Computed values

Within r2SCAN+U, Na2CaMoF8 (space group Pmmm) is found to have a magnetisation of 0.16 T.